Relaxed structures from a DFT study of P on Se's site in ZnSe (F-43m)

They can include metastable forms and reference structures, such as a clean host or a free molecule. Learned potentials proposed many of the starting structures, and made any amorphous part.

A periodic cell (PSe127Zn128, charge +1), relaxed in r2SCAN:
256
Lattice="-11.3332 11.3332 11.3332 11.3332 -11.3332 11.3332 11.3332 11.3332 -11.3332" pbc="T T T"
Zn 8.543 11.334 -8.523
Se 12.74 9.871 -7.1
Zn 8.491 14.168 -5.671
Zn 5.658 16.998 -5.656
Zn 8.177 8.769 -5.398
Se 12.74 7.066 -4.295
Se 9.937 9.904 -4.263
Se 7.077 12.742 -4.256
Se 15.646 4.252 -4.21
Se 7.047 7.035 -4.237
Se 4.239 15.589 -4.228
Zn 14.171 5.662 -2.852
Zn 5.664 2.838 -2.835
Zn 17.039 2.823 -2.8
Zn 8.543 5.644 -2.833
Zn 5.629 8.497 -2.807
Zn 11.346 8.453 -2.833
Zn 2.832 11.35 -2.816
Zn 8.494 11.341 -2.826
Zn 5.663 14.169 -2.828
Zn 2.817 17 -2.793
Se 4.257 1.423 -1.418
Se 9.92 1.435 -1.434
Se 15.59 1.415 -1.41
Se 21.253 1.399 -1.399
Se 1.404 4.242 -1.398
Se 7.089 4.259 -1.432
Se 12.754 4.255 -1.43
Se 4.23 7.08 -1.403
Se 9.916 7.078 -1.415
Se 1.41 9.944 -1.394
Se 7.077 9.911 -1.425
Se 12.747 9.9 -1.436
Se 9.923 12.738 -1.428
Se 4.244 12.763 -1.403
Se 1.374 15.628 -1.338
Zn 5.706 0.033 -0.01
Zn 11.326 0.016 -0.009
Zn 16.997 -0.002 0.005
Zn 2.835 2.826 0.005
Zn 8.512 2.849 -0.01
Zn 14.168 2.838 -0.007
Zn -0.002 5.667 0.017
Zn 5.668 5.664 -0.001
Zn 11.345 5.66 0.001
Zn 2.827 8.516 0.015
Zn 8.491 8.496 0.002
Zn 14.162 8.485 -0.01
Zn 5.663 11.339 0.002
Zn 11.327 11.31 -0.011
Zn 2.824 14.184 0.017
Zn 0.011 22.647 0.006
Zn 0.02 11.351 0.063
Zn 0.018 17.08 0.166
Se 1.652 18.469 1.347
Se 4.312 -1.377 1.419
Se 9.918 -1.403 1.411
Se 15.545 -1.396 1.412
Se 1.421 1.403 1.422
Se 7.106 1.441 1.417
Se 12.737 1.435 1.409
Se 18.422 1.401 1.426
Se -1.416 4.248 1.43
Se 4.253 4.247 1.415
Se 15.586 4.248 1.414
Se 9.917 4.263 1.415
Se 1.421 7.086 1.422
Se 7.074 7.085 1.416
Se 12.754 7.077 1.416
Se -1.415 9.918 1.423
Se 4.239 9.938 1.423
Se 9.918 9.9 1.411
Se 7.105 12.735 1.409
Se 4.305 15.568 1.402
Se -1.395 21.204 1.426
Se 1.374 12.828 1.462
P -1.132 16.17 2.003
Zn 0.139 19.767 2.706
Zn 5.707 -2.818 2.832
Zn 11.32 -2.82 2.837
Zn 16.904 -2.835 2.834
Zn 2.838 -0.019 2.829
Zn 8.513 0.016 2.833
Zn 14.135 0.02 2.834
Zn 0.011 2.834 2.827
Zn 5.665 2.831 2.833
Zn 11.331 2.85 2.834
Zn 17.001 2.832 2.831
Zn 2.842 5.668 2.833
Zn 8.492 5.668 2.833
Zn 14.175 5.666 2.835
Zn 0.011 8.501 2.84
Zn 5.658 8.51 2.832
Zn 11.327 8.482 2.833
Zn 8.51 11.319 2.834
Zn 2.817 11.373 2.834
Zn 5.702 14.155 2.833
Zn 2.94 17.003 2.837
Zn -2.79 11.33 2.861
Zn 0.018 14.332 2.914
Se -1.142 17.866 3.699
Se 18.38 -1.404 4.202
Se -1.417 1.418 4.245
Se 4.25 1.406 4.248
Se 15.563 1.43 4.247
Se 1.421 4.249 4.244
Se -1.418 7.086 4.238
Se 1.421 9.93 4.244
Se 7.105 9.893 4.249
Se 4.313 12.71 4.246
Se -1.388 12.784 4.24
Se 4.312 -4.233 4.267
Se 9.918 -4.244 4.256
Se 15.522 -4.243 4.257
Se 7.108 -1.399 4.259
Se 12.731 -1.397 4.259
Se 9.92 1.434 4.256
Se 18.407 4.249 4.252
Se 7.077 4.251 4.252
Se 12.754 4.255 4.253
Se 4.252 7.088 4.251
Se 9.916 7.071 4.253
Se 12.732 9.894 4.26
Se 9.917 12.737 4.255
Se 1.652 15.513 4.303
Zn 0.013 0 5.62
Zn -0.006 5.666 5.649
Zn 0.138 16.872 5.601
Zn 5.707 -5.668 5.682
Zn 11.32 -5.663 5.68
Zn 16.904 -5.666 5.665
Zn 2.858 -2.843 5.657
Zn 8.511 -2.825 5.675
Zn 14.125 -2.813 5.687
Zn 5.673 0.001 5.666
Zn 11.329 0.029 5.682
Zn 16.962 0.026 5.664
Zn 2.829 2.823 5.652
Zn 8.496 2.842 5.666
Zn 14.161 2.848 5.683
Zn 5.668 5.673 5.666
Zn 11.344 5.673 5.668
Zn -2.821 8.509 5.654
Zn 2.835 8.509 5.66
Zn 8.512 8.487 5.676
Zn 14.168 8.493 5.676
Zn -5.669 11.332 5.668
Zn 0.014 11.35 5.661
Zn 5.705 11.302 5.674
Zn 11.325 11.319 5.676
Zn -2.825 14.148 5.66
Zn 2.974 14.089 5.74
Se -1.395 15.592 7.037
Se 9.918 -7.089 7.097
Se 15.545 -7.088 7.104
Se 7.108 -4.241 7.101
Se 12.731 -4.241 7.103
Se 4.257 -1.42 7.08
Se 9.925 -1.403 7.097
Se 15.573 -1.412 7.088
Se 1.414 1.397 7.067
Se 7.083 1.427 7.094
Se 12.743 1.439 7.111
Se -1.415 4.244 7.067
Se 4.231 4.256 7.069
Se 9.918 4.256 7.085
Se -4.228 7.082 7.06
Se 1.399 7.093 7.061
Se 7.086 7.077 7.097
Se 12.755 7.077 7.097
Se -7.078 9.917 7.081
Se -1.413 9.933 7.068
Se 4.255 9.914 7.084
Se 9.92 9.901 7.1
Se 1.441 12.743 7.091
Se 7.098 12.739 7.095
Se -4.255 12.757 7.078
Zn 11.326 -8.509 8.516
Zn 8.513 -5.667 8.516
Zn 14.135 -5.666 8.52
Zn 5.674 -2.834 8.501
Zn 11.329 -2.818 8.529
Zn 2.834 -0.012 8.489
Zn 8.5 -0.004 8.496
Zn -0.006 2.822 8.477
Zn 5.63 2.838 8.473
Zn 11.354 2.896 8.518
Zn -2.823 5.667 8.486
Zn 2.792 5.665 8.472
Zn 8.543 5.695 8.497
Zn -5.628 8.508 8.469
Zn -0.008 8.509 8.486
Zn 5.665 8.501 8.499
Zn 11.347 8.494 8.516
Zn -8.491 11.344 8.491
Zn -2.827 11.343 8.49
Zn 2.842 11.324 8.51
Zn 8.506 11.323 8.51
Zn 0.011 14.172 8.481
Se 7.106 -7.083 9.942
Se 4.25 -4.252 9.906
Se 9.92 -4.244 9.934
Se 7.083 -1.406 9.927
Se 4.242 1.415 9.915
Se 9.936 1.433 9.933
Se -4.228 4.242 9.901
Se 1.397 4.243 9.9
Se 7.043 4.301 9.902
Se -7.021 7.079 9.877
Se -1.416 7.088 9.904
Se 4.194 7.098 9.88
Se -9.892 9.924 9.91
Se -4.235 9.928 9.906
Se 1.402 9.924 9.911
Se 7.078 9.911 9.924
Se 9.945 7.073 9.951
Zn 8.168 2.559 11.059
Zn 8.512 -8.51 11.349
Zn 5.665 -5.668 11.331
Zn 8.496 -2.834 11.342
Zn 5.63 -0.027 11.338
Zn -2.825 2.827 11.327
Zn 2.793 2.816 11.316
Zn -5.631 5.666 11.322
Zn -0.014 5.666 11.322
Zn 5.55 5.683 11.309
Zn -2.825 8.509 11.325
Zn 2.801 8.509 11.33
Zn 8.509 8.493 11.315
Zn -8.359 8.573 11.256
Se 1.397 1.4 12.743
Se -1.416 4.245 12.746
Se 4.196 4.242 12.742
Se -4.229 7.088 12.746
Se 1.393 7.09 12.745
Se 6.958 7.129 12.689
Se 7.077 -4.248 12.752
Se 4.231 -1.431 12.756
Se 7.043 1.402 12.801
Zn 8.061 5.405 13.905
Zn 8.492 -5.667 14.168
Zn 5.668 -2.834 14.173
Zn 2.792 -0.028 14.165
Zn -0.014 2.822 14.166
Zn 5.55 2.809 14.183
Zn -2.824 5.667 14.167
Zn 2.781 5.664 14.164
Se 4.252 -4.249 15.588
Se 7.086 -1.403 15.578
Se 4.194 1.38 15.598
Se -4.229 4.246 15.588
Se 1.393 4.245 15.59
Se 6.958 4.188 15.63
Zn -2.825 2.825 17.009
Zn 2.801 2.829 17.009
Se 1.402 1.411 18.424

A periodic cell (PSe127Zn128, net moment 1 μB), relaxed in r2SCAN:
256
Lattice="-11.3332 11.3332 11.3332 11.3332 -11.3332 11.3332 11.3332 11.3332 -11.3332" pbc="T T T"
Se 9.916 9.916 -9.916
Zn 8.497 11.338 -8.497
Se 12.752 9.911 -7.086
Zn 5.66 5.665 -5.66
Zn 11.333 5.666 -5.667
Zn 8.499 8.499 -5.669
Se 12.748 7.083 -4.25
Se 9.918 9.923 -4.263
Se 7.089 12.756 -4.267
Se 9.916 4.25 -4.25
Se 15.589 4.248 -4.237
Se 4.242 4.252 -4.237
Se 7.083 7.082 -4.249
Se 4.249 9.917 -4.249
Zn 5.666 2.833 -2.831
Zn 11.332 2.833 -2.832
Zn 17.009 2.835 -2.81
Zn 2.822 5.664 -2.809
Zn 8.5 5.667 -2.832
Zn 14.165 5.667 -2.831
Zn 5.669 8.502 -2.833
Zn 11.331 8.506 -2.84
Zn 2.834 11.336 -2.833
Zn 8.501 11.339 -2.845
Zn 5.672 14.168 -2.845
Zn 2.838 16.999 -2.84
Se 4.254 1.414 -1.416
Se 15.577 1.413 -1.414
Se 12.747 4.25 -1.415
Se 1.4 4.264 -1.384
Se 7.084 4.25 -1.415
Se 4.254 7.086 -1.414
Se 9.916 7.088 -1.42
Se 15.578 7.086 -1.416
Se 1.419 9.921 -1.414
Se 7.087 9.922 -1.422
Se 4.255 12.754 -1.422
Se 1.42 15.583 -1.42
Se 1.418 21.245 -1.416
Zn 0.001 0.005 -0.003
Zn 2.827 2.831 -0.003
Zn 8.5 2.83 -0.001
Zn 14.165 2.833 0.004
Zn 5.666 5.666 0.005
Zn 11.331 5.669 -0.001
Zn 2.843 8.51 0.002
Zn 8.5 8.505 -0.002
Zn -0.001 11.334 0.005
Zn 5.673 11.341 -0.003
Zn 2.838 14.168 -0.002
Zn 0.002 16.998 -0.001
Zn -0.053 5.615 0.136
Se 1.433 1.399 1.417
Se 7.086 1.412 1.417
Se 12.746 1.412 1.416
Se 18.398 1.399 1.416
P -1.417 4.25 1.417
Se 4.25 4.25 1.417
Se 9.916 4.25 1.417
Se 15.582 4.25 1.417
Se 1.433 7.1 1.417
Se 7.086 7.087 1.416
Se 12.746 7.087 1.417
Se -1.417 9.917 1.417
Se 4.26 9.927 1.417
Se 9.916 9.921 1.417
Se 1.42 12.753 1.416
Se 7.088 12.755 1.417
Se -1.417 15.583 1.417
Se 4.254 15.583 1.417
Se 1.42 18.413 1.417
Zn -0.053 2.885 2.698
Zn 11.33 -2.839 2.837
Zn 2.843 -0.011 2.832
Zn 8.5 -0.005 2.835
Zn 14.162 -0.005 2.835
Zn 5.666 2.833 2.829
Zn 11.331 2.83 2.834
Zn 17.004 2.831 2.836
Zn 2.828 5.669 2.837
Zn 8.5 5.669 2.834
Zn 14.165 5.666 2.829
Zn 0.001 8.495 2.837
Zn 5.669 8.504 2.835
Zn 11.331 8.505 2.836
Zn 2.837 11.337 2.835
Zn 8.502 11.338 2.837
Zn 0.002 14.167 2.834
Zn 5.671 14.169 2.837
Zn 2.838 16.998 2.835
Zn -0.001 19.832 2.829
Se 18.413 -1.421 4.249
Se -1.403 1.432 4.217
Se 4.254 1.413 4.247
Se 15.578 1.414 4.249
Se 1.401 4.236 4.217
Se 7.085 4.25 4.248
Se 12.747 4.25 4.248
Se -1.431 7.068 4.217
Se 4.254 7.086 4.249
Se 15.577 7.086 4.247
Se 1.419 9.921 4.249
Se -1.418 12.752 4.248
Se -1.417 18.414 4.248
Se 4.255 -4.255 4.256
Se 9.916 -4.254 4.258
Se 15.577 -4.253 4.255
Se 7.087 -1.423 4.256
Se 12.746 -1.422 4.255
Se 9.916 1.412 4.253
Se 9.915 7.088 4.253
Se 7.086 9.921 4.255
Se 4.254 12.753 4.255
Se -4.255 15.583 4.253
Se 1.42 15.582 4.253
Zn -0.003 0.01 5.643
Zn -2.83 2.837 5.63
Zn 2.822 2.835 5.643
Zn -0.005 5.663 5.63
Zn -2.832 8.489 5.643
Zn 5.672 -5.668 5.679
Zn 11.328 -5.671 5.681
Zn 2.834 -2.836 5.667
Zn 8.501 -2.84 5.679
Zn 14.162 -2.837 5.674
Zn 5.669 -0.002 5.667
Zn 11.331 -0.006 5.673
Zn 16.999 0 5.664
Zn 8.5 2.833 5.666
Zn 14.165 2.833 5.664
Zn 5.667 5.667 5.664
Zn 11.332 5.667 5.666
Zn 2.832 8.5 5.664
Zn 8.5 8.506 5.673
Zn -0.001 11.334 5.664
Zn 5.669 11.337 5.674
Zn -2.834 14.167 5.666
Zn 2.838 14.167 5.673
Se 9.916 -7.083 7.103
Se 7.089 -4.256 7.1
Se 12.746 -4.253 7.096
Se 4.249 -1.417 7.083
Se 9.918 -1.423 7.096
Se 1.413 1.419 7.071
Se 7.083 1.417 7.083
Se 12.748 1.417 7.084
Se -1.417 4.25 7.064
Se 4.243 4.248 7.071
Se 9.916 4.25 7.083
Se 15.589 4.252 7.07
Se -4.248 7.081 7.07
Se 1.41 7.077 7.067
Se 7.083 7.082 7.084
Se 12.748 7.082 7.083
Se -7.084 9.917 7.083
Se -1.419 9.91 7.071
Se 4.249 9.916 7.084
Se 9.914 9.923 7.096
Se -4.25 12.75 7.083
Se 1.415 12.75 7.084
Se 7.085 12.752 7.096
Zn 11.328 -8.496 8.537
Zn 8.503 -5.671 8.537
Zn 5.666 -2.834 8.503
Zn 11.33 -2.844 8.524
Zn 2.829 0.004 8.492
Zn 8.499 0.001 8.503
Zn -0.005 2.837 8.485
Zn 5.66 2.834 8.493
Zn 11.333 2.834 8.501
Zn -2.83 5.662 8.485
Zn 2.826 5.665 8.488
Zn 8.499 5.666 8.501
Zn -5.664 8.496 8.492
Zn -0.003 8.493 8.488
Zn 5.664 8.497 8.5
Zn 11.333 8.499 8.503
Zn -8.501 11.333 8.503
Zn -2.833 11.327 8.493
Zn 2.83 11.331 8.5
Zn 8.501 11.343 8.524
Se 9.901 -9.901 9.949
Se 7.098 -7.098 9.949
Se 9.93 -4.265 9.949
Se 1.413 -1.412 9.912
Se 7.08 -1.412 9.918
Se -1.417 1.42 9.909
Se 4.244 1.42 9.912
Se 9.916 1.419 9.918
Se 1.412 4.249 9.909
Se 7.078 4.249 9.913
Se -4.247 4.25 9.909
Se -7.079 7.08 9.912
Se -1.418 7.079 9.909
Se 4.243 7.079 9.911
Se 9.915 7.081 9.918
Se -4.248 9.912 9.912
Se 1.411 9.91 9.911
Se 7.079 9.911 9.919
Se -1.418 12.745 9.913
Zn 5.671 -5.665 11.33
Zn 2.829 -2.829 11.332
Zn 8.497 -2.838 11.33
Zn -0.003 0.005 11.33
Zn 5.661 0.003 11.332
Zn -2.832 2.836 11.329
Zn 2.827 2.836 11.33
Zn 8.496 2.834 11.333
Zn -5.662 5.664 11.33
Zn -0.003 5.664 11.329
Zn 5.661 5.665 11.331
Zn -8.496 8.496 11.332
Zn -2.832 8.495 11.33
Zn 2.825 8.492 11.33
Zn 8.499 8.499 11.338
Zn -5.664 11.329 11.332
Zn -0.002 11.328 11.331
Zn 5.655 11.322 11.335
Zn 8.551 -8.448 11.469
Se 7.065 -4.233 12.75
Se 4.239 -1.406 12.749
Se 1.411 1.422 12.749
Se -1.417 4.25 12.75
Se 4.244 4.25 12.75
Se -4.246 7.078 12.749
Se 7.078 7.08 12.75
Se -7.074 9.906 12.749
Se -1.417 9.912 12.75
Se 7.078 1.42 12.75
Se 1.411 7.078 12.751
Se 4.238 9.906 12.751
Zn 8.551 -5.719 14.031
Zn 5.655 -2.823 14.165
Zn 2.825 0.007 14.17
Zn 8.499 0.001 14.162
Zn -0.003 2.836 14.171
Zn 5.66 2.835 14.169
Zn -2.832 5.664 14.171
Zn 2.827 5.664 14.17
Zn 8.496 5.665 14.167
Zn -5.66 8.492 14.169
Zn 5.661 8.496 14.168
Se 7.098 -7.069 15.55
Se 1.411 -1.411 15.589
Se 7.079 -1.412 15.58
Se -1.418 1.42 15.591
Se 4.243 1.421 15.589
Se -4.247 4.249 15.591
Se 1.412 4.25 15.591
Zn 5.676 -5.669 16.976
Zn 2.83 -2.832 17
Zn -0.003 0.006 17.012
Zn 5.664 0.003 17
Zn -2.83 2.837 17.015
Zn 2.826 2.835 17.012
Se 1.409 1.423 18.433

A periodic cell (PSe127Zn128, charge -1), relaxed in r2SCAN:
256
Lattice="-11.3332 11.3332 11.3332 11.3332 -11.3332 11.3332 11.3332 11.3332 -11.3332" pbc="T T T"
Se 9.916 9.927 -9.916
Zn 11.329 8.512 -8.503
Zn 8.498 11.361 -8.498
Se 9.916 7.086 -7.084
Se 7.084 9.919 -7.085
Zn 5.665 5.666 -5.666
Zn 11.332 5.669 -5.667
Zn 8.498 8.505 -5.668
Zn 5.667 11.335 -5.668
Zn 8.498 14.165 -5.695
Se 15.581 4.248 -4.251
Se 4.25 4.252 -4.251
Se 7.083 7.084 -4.25
Se 7.084 12.752 -4.252
Se 9.916 4.25 -4.25
Se 12.75 7.083 -4.249
Se 4.25 9.917 -4.25
Se 9.917 9.916 -4.249
Se 4.248 15.585 -4.249
Zn 5.661 2.832 -2.831
Zn 11.335 2.834 -2.832
Zn 17.01 2.843 -2.822
Zn 2.822 5.657 -2.822
Zn 8.497 5.666 -2.832
Zn 14.171 5.668 -2.831
Zn 5.663 8.498 -2.831
Zn 11.332 8.501 -2.834
Zn 2.83 11.33 -2.831
Zn 8.498 11.335 -2.838
Zn 5.668 14.165 -2.838
Zn 2.833 16.999 -2.834
Se 4.247 1.419 -1.414
Se 9.916 1.418 -1.415
Se 15.583 1.416 -1.417
Se 21.235 1.423 -1.41
Se 12.752 4.249 -1.415
Se 18.422 4.236 -1.41
Se 1.41 4.264 -1.41
Se 7.08 4.251 -1.415
Se 4.248 7.084 -1.417
Se 9.916 7.082 -1.415
Se 1.417 9.915 -1.417
Se 7.083 9.917 -1.417
Se 4.25 12.75 -1.417
Se 1.415 15.583 -1.415
Zn 0 0.028 -0.001
Zn 5.661 0.002 -0.001
Zn 11.335 0.001 0.001
Zn 17.01 0.011 0.01
Zn 2.804 2.832 -0.001
Zn 8.496 2.834 0.001
Zn 14.178 2.837 0.004
Zn 5.653 5.663 0.004
Zn 11.336 5.666 0.001
Zn 2.822 8.489 0.01
Zn 8.497 8.499 0.001
Zn -0.005 11.321 0.004
Zn 5.665 11.332 0.001
Zn 2.832 14.164 0.001
Zn -0.001 17.003 0.001
Zn -0.099 5.569 0.098
Se 4.25 -1.418 1.418
Se 9.916 -1.417 1.417
Se 1.41 1.422 1.431
Se 7.08 1.418 1.418
Se 12.752 1.418 1.416
Se 18.421 1.422 1.403
P -1.417 4.25 1.417
Se 4.239 4.25 1.417
Se 9.916 4.25 1.417
Se 15.593 4.25 1.417
Se 1.41 7.077 1.403
Se 7.08 7.082 1.416
Se 12.752 7.082 1.418
Se -1.417 9.906 1.417
Se 4.25 9.918 1.415
Se 9.916 9.917 1.417
Se 1.415 12.747 1.416
Se 7.084 12.751 1.417
Se -1.417 15.583 1.417
Se 4.249 15.583 1.417
Se 1.415 18.419 1.418
Zn -0.099 2.931 2.735
Zn -2.736 5.569 2.735
Zn 5.665 -2.833 2.833
Zn 11.332 -2.834 2.836
Zn 17.001 -2.828 2.835
Zn 2.822 0.011 2.824
Zn 8.497 0.001 2.833
Zn 14.171 0.002 2.835
Zn 5.653 2.837 2.83
Zn 11.336 2.834 2.833
Zn 17.027 2.832 2.835
Zn 2.804 5.668 2.835
Zn 8.496 5.666 2.833
Zn 14.178 5.663 2.83
Zn 0 8.472 2.835
Zn 5.661 8.498 2.835
Zn 11.335 8.499 2.833
Zn -2.83 11.321 2.83
Zn 2.831 11.328 2.835
Zn 8.5 11.334 2.836
Zn -0.001 14.163 2.833
Zn 5.667 14.167 2.836
Zn -2.834 17.003 2.833
Zn 2.832 17.002 2.833
Se 15.583 -4.249 4.25
Se 12.75 -1.416 4.25
Se -1.403 1.422 4.244
Se 9.916 1.418 4.249
Se 15.585 1.419 4.248
Se 1.41 4.236 4.244
Se 7.08 4.249 4.249
Se -4.245 4.264 4.244
Se 12.752 4.251 4.249
Se -1.431 7.077 4.244
Se 4.247 7.081 4.248
Se 9.916 7.082 4.249
Se 1.414 9.914 4.248
Se 7.082 9.916 4.25
Se -1.418 12.747 4.249
Se 4.249 12.749 4.25
Se -4.249 15.583 4.249
Se 1.415 15.583 4.249
Se 4.25 -4.251 4.251
Se 9.916 -4.251 4.253
Se 1.417 -1.416 4.251
Se 7.083 -1.417 4.251
Se 4.248 1.416 4.251
Se -4.252 9.916 4.251
Zn 0 5.668 5.638
Zn 5.668 -5.665 5.672
Zn 11.329 -5.67 5.679
Zn 2.831 -2.83 5.665
Zn 8.498 -2.835 5.672
Zn 14.164 -2.835 5.67
Zn -0.01 0.011 5.656
Zn 5.663 0.002 5.665
Zn 11.332 -0.001 5.668
Zn 2.822 2.843 5.656
Zn 8.497 2.834 5.666
Zn 14.171 2.832 5.665
Zn -5.657 5.657 5.656
Zn 5.661 5.668 5.665
Zn 11.335 5.666 5.666
Zn -2.824 8.489 5.656
Zn 2.831 8.498 5.665
Zn 8.5 8.501 5.668
Zn -5.665 11.33 5.665
Zn 0.001 11.328 5.665
Zn 5.668 11.335 5.67
Zn -2.833 14.164 5.666
Zn 2.833 14.167 5.668
Se 9.916 -7.083 7.094
Se 7.084 -4.252 7.086
Se 12.75 -4.249 7.085
Se 4.25 -1.417 7.084
Se 9.917 -1.416 7.083
Se 1.417 1.416 7.082
Se 7.083 1.416 7.084
Se 12.75 1.417 7.083
Se -1.417 4.25 7.073
Se 4.25 4.248 7.084
Se 9.916 4.25 7.083
Se -4.252 7.084 7.082
Se 1.414 7.081 7.081
Se 7.082 7.083 7.083
Se 12.748 7.084 7.084
Se -7.084 9.917 7.084
Se -1.419 9.918 7.084
Se 4.249 9.916 7.083
Se 9.914 9.916 7.083
Se 1.415 12.749 7.083
Se 7.082 12.749 7.085
Se -4.251 12.751 7.084
Zn 11.334 -8.501 8.529
Zn 8.498 -5.665 8.529
Zn 5.668 -2.835 8.502
Zn 11.323 -2.844 8.511
Zn 2.83 0.002 8.497
Zn 8.498 -0.005 8.502
Zn -0.005 2.837 8.488
Zn 5.665 2.834 8.499
Zn 11.332 2.831 8.501
Zn -2.83 5.663 8.488
Zn 2.831 5.668 8.495
Zn 8.5 5.669 8.501
Zn -5.665 8.498 8.497
Zn 0.001 8.498 8.495
Zn 5.668 8.503 8.502
Zn 11.334 8.505 8.502
Zn -8.502 11.335 8.502
Zn -2.833 11.333 8.499
Zn 2.836 11.335 8.502
Zn 8.509 11.344 8.511
Se 4.252 -4.252 9.919
Se 9.93 -4.256 9.923
Se 1.417 -1.417 9.917
Se 7.084 -1.419 9.919
Se -1.417 1.418 9.914
Se 4.25 1.416 9.917
Se 9.916 1.414 9.918
Se 1.415 4.249 9.914
Se 7.084 4.25 9.918
Se -4.249 4.251 9.914
Se -7.084 7.084 9.917
Se -1.418 7.082 9.914
Se 4.249 7.083 9.916
Se 9.915 7.086 9.918
Se -9.919 9.919 9.919
Se -4.251 9.917 9.917
Se 1.415 9.916 9.916
Se 7.081 9.918 9.916
Zn 5.694 -5.665 11.332
Zn 8.498 -2.862 11.332
Zn 2.838 -2.835 11.332
Zn -0.001 0.001 11.331
Zn 5.668 -0.005 11.332
Zn -2.834 2.834 11.33
Zn 2.832 2.834 11.331
Zn 8.5 2.83 11.334
Zn -5.666 5.666 11.331
Zn -0.001 5.666 11.33
Zn 5.667 5.669 11.334
Zn -8.502 8.505 11.332
Zn -2.833 8.499 11.331
Zn 2.833 8.501 11.334
Zn 8.503 8.512 11.337
Zn 8.597 -8.402 11.432
Se 7.084 7.086 12.749
Se 4.248 9.916 12.748
Se 7.088 -4.256 12.764
Se 4.248 -1.416 12.752
Se 1.415 1.418 12.75
Se 7.084 1.414 12.751
Se -1.417 4.25 12.75
Se 4.249 4.25 12.75
Se -4.249 7.082 12.75
Se 1.415 7.082 12.75
Zn 5.677 -2.844 14.157
Zn 2.833 -0.001 14.166
Zn -0.001 2.834 14.17
Zn 5.667 2.831 14.166
Zn -2.834 5.666 14.17
Zn 2.832 5.666 14.169
Se 4.25 -4.249 15.584
Se 1.415 -1.416 15.584
Se -1.418 1.418 15.586
Se 4.249 1.417 15.584
Se -4.25 4.249 15.586
Se 1.415 4.251 15.586
Zn 2.836 -2.835 16.998
Zn 0.001 0.002 17.005
Zn -2.83 2.837 17.013
Zn 2.831 2.832 17.005
Se 1.414 1.419 18.419
